Simulation summary

Mg20Sb13 (P-1) / r2SCAN+rVV10 / V/N 29.1 Å³/atom
TlInF4 (P2_1/m) / r2SCAN+rVV10 / bulk modulus B0 40 GPa